Pb3SeTe2 (space group I4/mmm) | DFT-PBEsol | average volume per atom 31.8 A^3/atom
W3MoSe8 (space group Imm2), (010) in-plane biaxial strain of -0.75% | GFN1-xTB (tight binding) | average volume per atom 18.8 A^3/atom